DFT results

| Crystal | Case | Method | Remark | Result |
|---|---|---|---|---|
| In-Ga-Zn oxide (amorphous, 1:1:2 metal atomic ratio) | nearest metal to an H on metal at an O vacancy holding one H (charge -1; with two electrons trapped on metals) | LAK ΔSCF on r²SCAN geometries | not checked against measurements; a learned potential made the glass; most sites may ionize in a larger cell; some sites include a lasting rearrangement of the glass; most sites are probably less stable than at charge +1 | dispersion (1 s.d.) of gallium 2p core-level shifts among the 10 such sites occupied by gallium 0.24 eV |
| melt-quenched amorphous InGaZnO₄ (quench rate 3 K/ps) | metal atom (of those within 4 Å) whose 1s level changes most at interstitial H (charge +1) | LAK ΔSCF on r²SCAN geometries | not checked against measurements; a learned potential made the glass; some sites include a lasting rearrangement of the glass | dispersion (1 s.d.) of gallium 2p core-level shifts among the 8 such sites occupied by gallium 0.31 eV; dispersion (1 s.d.) of indium 3d core-level shifts among the 18 such sites occupied by indium 0.24 eV |
| amorphous ternary oxide containing indium and gallium in a mole ratio of 1 to 2 | nearest metal to an H on metal at interstitial H (charge -1) | r²SCAN ΔSCF | not checked against measurements; a learned potential made the glass; some sites include a lasting rearrangement of the glass; most sites probably have a lower form | dispersion (1 s.d.) of gallium 2p core-level shifts among the 22 such sites occupied by gallium 0.22 eV; dispersion (1 s.d.) of indium 3d core-level shifts among the 10 such sites occupied by indium 0.31 eV |
| amorphous ternary oxide containing gallium and zinc in a mole ratio of 1 to 2 | nearest metal to an H on metal at an O vacancy holding one H (charge -1; with two electrons trapped on metals) | HSE06 ΔSCF on r²SCAN geometries | not checked against measurements; a learned potential made the glass; some sites may ionize in a larger cell; some sites include a lasting rearrangement of the glass; most sites are probably less stable than at charge +1 | dispersion (1 s.d.) of gallium 2p core-level shifts among the 10 such sites occupied by gallium 0.42 eV; dispersion (1 s.d.) of zinc 2p core-level shifts among the 13 such sites occupied by zinc 0.18 eV |